Calculated properties

| compound | symmetry | theory | r2SCAN gap without SOC [eV] | measured |
|---|---|---|---|---|
| Ca₆ZrSe₈ | Fm3̄m | r2SCAN | 2.01 | - |
| LiGa(SeO₄)₂ | C2/m | r2SCAN | 3.35 | - |
| K₂Ca₂US₆ | C2/m | r2SCAN | 1.29 | - |
| GaAsO₄·H₂O | C2/c | r2SCAN | 3.91 | - |
| UO3 | P212121 | r2SCAN | 2.29 | UO3 (phase not stated): band gap = 2.3 eV |
| Ca₃HfZr₂N₆ | C2/m | r2SCAN | 0.83 | - |
| C₅H₄AgF₃N₂O₃S | C2/c | r2SCAN | 1.86 | - |
| YAc(AsO₄)₂ | I4̄ | r2SCAN | 4.70 | - |